First-principles data

With DD-RSH-CAM, we obtain for Pt_Zn in tetragonal ordered Mg₀.₅Zn₀.₅Se in P4̄m2 (ordered alloy) a distance from the Pt atom to its nearest neighbour, Se (charge +2) of 2.41 Å, a displacement of the Pt atom from the lattice site (charge +2) of 0.03 Å, a distance from the Pt atom to its nearest neighbour, Se (charge +1) of 2.47 Å, a displacement of the Pt atom from the lattice site (charge +1) of 0.01 Å, a distance from the Pt atom to its nearest neighbour, Se (charge 0) of 2.48 Å and a displacement of the Pt atom from the lattice site (charge 0) of 0.32 Å. Calculations on Ptᵢ in rhombohedral Bi₂Se₃ in R3̄m with DD-RSH-CAM yield a distance from the Pt atom to its nearest neighbour, Se (charge +4) of 2.55 Å, a distance from the Pt atom to its nearest neighbour, Se (charge +3) of 2.54 Å, a distance from the Pt atom to its nearest neighbour, Se (charge +2) of 2.53 Å and a distance from the Pt atom to its nearest neighbour, Se (charge 0) of 2.38 Å.